Simulation summary

With HSE06 (partly with r2SCAN force constants) + T-matrix and Boltzmann transport, we obtain for interstitial N (N_i) in 4H-SiC (4H, q = -1, n_def = 1×10²⁰ cm⁻³, without phonon-carrier scattering, isotropic average) (remark: the same calculation in r2SCAN missed its lab check on dopants that give free carriers; the defect's scattering is probably a little low; from a small supercell, whose images affect the defect strongly) a LTC at 300 K with the defect modelled as massless and altering only the interatomic force constants of 189 W m-1 K-1.